Calculated properties

hexagonal Ba1 O1 Te1 Zn1 (P6₃mc, #186)
functional: DFT (r2SCAN)
calculated band gap: 2.5 eV

monoclinic Li2 Sc1 Se4 Y1 (P2/m, #10)
functional: DFT (PBEsol)
bulk modulus: 48 GPa